Calculated properties

Cr2Pt6B (Fm-3m) was studied in r2SCAN, where its mean Bader basin volume (Cr) equals 10.5 Å³, its mean Bader basin volume (Pt) equals 17.5 Å³ and its mean Bader basin volume (B) equals 4.6 Å³.

Ca5O4(OH)2 (P-3m1) was studied in r2SCAN+rVV10, where its mean Bader basin volume (Ca) equals 11.6 Å³, its mean Bader basin volume (O) equals 16.6 Å³ and its mean Bader basin volume (H) equals 2.7 Å³.

Within r2SCAN, Hf2ZnN (Cmcm) is found to have a mean Bader basin volume (Hf) of 14.5 Å³, a mean Bader basin volume (Zn) of 19.2 Å³ and a mean Bader basin volume (N) of 11.5 Å³.

Within r2SCAN, Ca9Ge3N2 (P-3m1) is found to have a mean Bader basin volume (Ca) of 15.5 Å³, a mean Bader basin volume (Ge) of 50.0 Å³ and a mean Bader basin volume (N) of 18.2 Å³.